Q: What does rev-vdW-DF2 give for solid Cr(thd)2(bipy) (molecular crystal, space group Pbcn, 4 formula units per primitive cell)?
A: The mean Cr-O bond length is 1.969 Å, the mean Cr-N bond length is 1.992 Å, the shortest intermolecular H-H contact is 2.12 Å, the shortest intermolecular C-H contact is 2.73 Å and the shortest intermolecular C-C contact is 3.46 Å.